Calculated properties

crystal & system & method & remark & ΔE$_{vac}$ (P+ surface minus P− surface) [eV] \\
\hline
Pca2_1 ZrO$_{2}$ (101) slab in vacuum (7 cation layers) & polar axis c, bare & PBEsol on r²SCAN+rVV10 geometries & not checked against measurements; it may have no barrier to the lower form; only metastable & -1.29 \\
Pca2_1 Hf$_{0.5}$Zr$_{0.5}$O$_{2}$ (101) slab in vacuum (8 cation layers) & polar axis c, Hf and Zr in alternate planes, at +3% biaxial strain, bare & HSE06 on r²SCAN+rVV10 geometries & not checked against measurements; it may have no barrier to the lower form; only metastable & -1.15 \\